Within r2SCAN with semicore states, an O atom (bonded to 1 In and 2 Zn at 1.92 to 2.12 Å) in amorphous InGaZnO4 of low density (4.75 g/cm³) (defect-free, quenched sample 6) (remark: such values missed their lab check; a learned potential made the glass) is found to have a C_Q (e²qQ/h) of ¹⁷O of 4.42 MHz.
an O vacancy plus added NH near the interface between amorphous HfO2 and the amorphous In2O3 beneath it (1.0 Å into the amorphous HfO2 from interface 1) was studied in HSE06 (remark: one site in one model), where its net magnetic moment (spin only) in charge state 0 equals 0.00 μ_B.
Within RPBE//rev-vdW-DF2, c-CH2CH2CH2CHCH/Ru(0001) (remark: the same calculation in rev-vdW-DF2 missed its lab check) is found to have an Ead (negative = bound) of -0.18 eV and a reaction energy of formation from gaseous CH4 and gaseous H2 of 5.19 eV.
the reaction WO(CH3)F3* → WOF3* + CH3* on W(110) was studied in rev-vdW-DF2 (remark: this method puts whole depositions too far uphill), where its reaction energy for separately adsorbed reactants and products equals -1.06 eV.
Within optB88-vdW//rev-vdW-DF2, the reaction AlH(CH3)2* + TiI4* → AlH(CH3)2I* + TiI3* on Al-terminated Al3Ti(110) (remark: the same calculation in rev-vdW-DF2 missed its lab check) is found to have an E_act vs. separately adsorbed reactants of 0.08 eV.
Within HSE06-D3(BJ)//r2SCAN+rVV10, the etch step F2(g) → F (near the surface, with no covalent bond to it) + F (on its neighbour Si), with the surface's C-Si parted (the first reaction of F2 near the C-Si back bond of (*Si)3CF) on 4H-SiC(000-1), with one F on each top C atom (0.98 nm² cell) (remark: r2SCAN+rVV10 missed its lab check on barriers; another bond may react more easily; on the hexagonally stacked one of this polytype's two terraces) is found to have a barrier height measured from the adsorbed state of 1.85 eV, a transition-state energy relative to the separated reactants of 1.81 eV and a highest overall barrier between any state and a later state on the energy profile of 1.85 eV.
TiO2 in the rutile structure with Ti partially replaced by Be and Ta (1 and 2, respectively, in 8 formula units) (lowest arrangement found, stress-free, space group Cm, the ideal rutile cell's axes a ≤ b) was studied in PBEsol on r2SCAN+rVV10 geometries (remark: not checked against measurements; the rutile cell is partly reconstructed), where its site-averaged aa component of the Be Born effective charge tensor equals 2.37 e, its average Born dynamical charge of Be along b equals 1.83 e, its mean Be Born charge Z* parallel to the c axis equals 2.63 e, its site-averaged aa component of the O Born effective charge tensor equals -2.73 e, its average Born dynamical charge of O along b equals -2.88 e and its mean O Born charge Z* parallel to the c axis equals -3.17 e.
Within PBE0-D3(BJ), gaseous Mg(acac)2(CO) (acac: acetylacetonato) is found to have a Mg-O bond length (central atom to ligand) of 1.949 Å, a Mg-C bond length (central atom to ligand) of 2.943 Å, an IAO atomic charge at the Mg centre of 1.65 e and a q_Bader(Mg), central atom of 1.77 e.